Calculated properties

crystal; space group; system; method; computed E_gap [eV]
K2ZrTaO6; Fm-3m, no. 225; -; HSE; 0.0
Bi3S3O2; I4/mmm, no. 139; -; HISS; 1.0
alpha-SeO2; -; under biaxial strain of -2% in the (001) plane; HISS; 5.8
Sc2Au2CdCu; I4/mmm, no. 139; -; HISS; 0.0